AgMgZn4 in P-6 / rVV10 (remark: doubtful: the cell and its end members may not have kept one structure) / mixing energy relative to AgZn₅ and AgMg₅ in the P6̄2m structure: -37.79 meV atom⁻¹
Rb2TlI3 in Immm, +1.5% biaxial strain in the (001) plane / LDA (remark: without LO-TO splitting) / highest Γ-point phonon frequency: 91 1/cm